Calculations on Mg1 O4 Zn3 (space group Pm) with DFT-PBE yield a formation energy per atom of -1.75 eV/atom.

With PW91, we obtain for Al2 Cl3 F3 (space group Fmmm) (remark: doubtful: it includes the strain energy of another functional's geometry) a formation energy per atom of -2.34 eV/atom.

With WC, we obtain for Hf1 O1 S7 Ti3 (space group Amm2) a formation energy per atom of -1.63 eV/atom.

When CuInSe2 (I-42d) is measured, the formation enthalpy is -200 kJ/mol. With DFT-r2SCAN, we obtain for chalcopyrite CuInSe2 (space group I-42d) a formation energy per atom of -0.56 eV/atom.